First-principles data

At the HSE level, oxygen-site carbon complexed with hafnium-site calcium in monoclinic hafnium dioxide (charge -1, spin 1/2, on the O site with 3 Hf at a mean 2.08 Å, about C1 symmetry, nucleus: Ca with 6 O at 2.20 to 2.41 Å, part of the defect, 2.93 Å from the atom with the most spin) shows a quadrupole coupling constant e²qQ/h of ⁴³Ca of -3.91 MHz, a η of 0.35 and a net unpaired spin inside the atomic Voronoi polyhedron of 0.000 electrons. According to r²SCAN with half a core hole, an O atom (neighbours Zn at 1.97 Å (which has 5 O), In at 2.06 Å (5 O), In at 2.12 Å (6 O)) in amorphous In-Ga-Zn oxide (In:Ga:Zn = 1:2:1) (defect-free, quenched sample 7, 1 eV broadening, energy scale calibrated to ZnO's measured peak) (remark: such values missed their lab check; a learned potential made the glass) has an oxygen K-edge photoabsorption onset (defined by σ reaching 0.25 Mb) of 531.00 eV, an O K-edge XAS intensity-weighted average energy (IWAE, 528–548 eV) of 538.40 eV, an O K-edge NEXAFS peak position (1st of 4) of 532.9 eV, a position of the 2nd of 4 oxygen K-edge absorption peaks of 535.9 eV, an O K-edge XANES peak position (peak 3 of 4) of 539.8 eV and an oxygen K-edge absorption peak energy (4th of 4 peaks) of 545.0 eV. According to r²SCAN with HSE06 band edges, Rh on Zr's site in ZrSiO4 (I41/amd) (remark: a further charge may be stable) has a most positive thermodynamically stable charge state of 2 e. At the ωB97M-V/SMD//B3LYP-D4 with no outer waters level, the aqueous conversion of [TiO(C2H4O2)2(H2O)3]²⁺ (distorted octahedral, singlet, ligand bound by 2 carboxyl O, protonated at carboxyl O ×2) to [Ti(C2H3O2)(C2H4O2)(OH)(H2O)3]²⁺ (octahedral, singlet, ligand bound by 2 carboxyl O, protonated at carboxyl O) (balanced by liquid water; ligand, in any protonation state: acetate) (remark: not checked against measurements) shows a change in standard Gibbs free energy at 25 °C of 13.5 kJ/mol.